First-principles data

* strontium magnesium fluoride (space group #63): r2SCAN calculated band-gap energy 7.36 eV
* Nb3Te2 (space group #139): r2SCAN+rVV10 calculated band-gap energy 0.00 eV
* EuMgH4 (space group Cmc21): r2SCAN calculated band-gap energy 0.25 eV
* Ba2CaMgAl2F14 (space group C2/c): r2SCAN calculated band-gap energy 8.43 eV